First-principles data

formula, space group, case, theory, remark, result
(112̄0) rhombohedral Sc₂AsS surface, R3̄m, 3.7 Å thick, r²SCAN+D3(BJ)-ATM, -, calculated bandgap energy 0.00 eV
monoclinic Ga₂La₃Ge₄, C2/m, -, PET-MAD-S 1.6 (machine-learned potential), -, bulk modulus B_0 57 GPa
tetragonal Mn₄W₂GeSi, P4/mmm, -, r2SCAN, -, average DOS within approximately ±0.4 eV of the Fermi level 0.395 states/eV per atom
monoclinic BeCdMg₄S₃Te₃, Cm, -, rSCAN, doubtful: it includes the strain energy of another functional's geometry, formation energy from the elements -1.10 eV/atom
(010) orthorhombic CeSr₂O₄ surface, Pbam, 10.3 Å thick, r2SCAN, -, surface energy σ 0.96 J m⁻²
(010) monoclinic AlInScN₃ surface, C2/c, 4.7 Å thick, HSE06, doubtful: it includes the strain energy of another functional's geometry, surface energy σ 2.54 J m⁻²
Al2Ga3N3As2, C2, -, HSE06, -, average distance d_avg from Ga to the 2 nearest atoms 2.018 Å; average distance d_avg from Al to the 2 nearest atoms 1.908 Å
(101̄0) trigonal Sn₆CuAu₅ surface, P3̄1m, 12.9 Å thick, r2SCAN, -, surface energy σ 0.68 J m⁻²